{"formula": "ZnO", "case": "nearest-neighbor Cu_Zn–In_Zn pair, charge +1, spin 1/2, about C1 symmetry, nucleus: Zn with 4 O at 1.94 to 2.00 Å, 3.34 Å from the atom with the most spin", "xc": "HSE06", "remark": "the sign means little, as η is near 1", "quadrupole coupling constant of ⁶⁷Zn [MHz]": 7.82, "nuclear quadrupole coupling asymmetry η": 0.96}